First-principles data

Compound, Method, Remark, Dissociation energy at 0 K [eV]
gas-phase dissociation SiH2(NMe2)2⁺ → SiH2(NMe2) + NMe2⁺ (rearranged), ωB97M-V//ωB97X-D3(BJ), not checked against measurements, 2.06